When LiAgIn$_{2}$S$_{4}$ (lithium silver indium sulfide) (I-4, no. 82) is calculated with HSE06, the calculated smallest direct gap is 2.405 eV.